DFT results

We ran PET-MAD-S 1.6 (machine-learned potential) on As2PSbY4 (space group #65) and found that its bulk modulus is 71 GPa.
We ran GGA-PBEsol on Y2AgSe (space group Cmcm) and found that its bulk modulus is 79 GPa.
We ran MACE-MPA-0 (machine-learned potential) on Hf3O2Zn2Zr3 (space group #8) and found that its bulk modulus is 156 GPa.
When PdNi4 (space group C2/m) is calculated with PET-OMat-S (machine-learned potential), the bulk modulus is 193 GPa.
When Ba4Ca2PbS2Se6Sr (space group #1) is calculated with PET-MAD-S 1.6 (machine-learned potential), the bulk modulus is 45 GPa.
When NiP2Y (space group #119) is calculated with MACE-MPA-0 (machine-learned potential), the bulk modulus is 115 GPa.
When CrPt5 (space group #123) is calculated with PET-OMat-S (machine-learned potential), the bulk modulus is 219 GPa.
We ran SevenNet-0 (machine-learned potential) on Pt5Ni7 (space group C2/m) and found that its bulk modulus is 254 GPa.
We ran GGA-PBEsol on Tl2SeBr6 (space group I4/m) and found that its bulk modulus is 19 GPa.
We ran r²SCAN on Au3Y (space group #59) and found that its bulk modulus is 111 GPa.
When BaCoS2O8 (space group C2/m) is calculated with PET-OMat-S (machine-learned potential), the bulk modulus is 52 GPa.
We ran GGA-PBEsol on CoCu4Pt2 (space group #71) and found that its bulk modulus is 206 GPa.